Q: What does LDA (VWN) give for the barium tin lead oxide Ba2SnPbO6 in Fm-3m (remark: doubtful: it includes the strain energy of another functional's geometry)?
A: The BaSnO3–BaPbO3 mixing energy (Pm-3m endmembers as reference) is 2.447 meV/atom.